Simulation summary

hcp Ru (10-12)[1-210] symmetric tilt grain boundary containing Mo, one Ru atom replaced by solute per 0.69 nm² of GB, 3.4 Å from the boundary plane
functional: DFT (r2SCAN)
remark: this method missed its lab check
energy change on moving the solute from a substitutional site in bulk Ru to the segregation site: -0.08 eV